First-principles data

According to r2SCAN shifted to the HSE06 gap, cubic HfTe3O8 (Ia-3) has an onset of direct absorption at 10 per μm of 5.42 eV, a direct absorption at 589 nm of 0.00 per μm and an efficiency of an ideal solar cell 0.5 μm thick by direct absorption of 0.0 %.